Simulation summary

Compound & Space group & Functional & ΔE$_{f}$ [eV atom⁻¹] & observed \\
\hline
NiP$_{2}$ (nickel phosphide) & Pnnm & r²SCAN & -0.44 & NiP2 (C2/c): formation enthalpy -30.9 kcal/mol (298 K) \\
Cu$_{2}$Si$_{2}$O$_{5}$ & P2$_{1}$/c & r2SCAN+U+rVV10 & -2.16 & - \\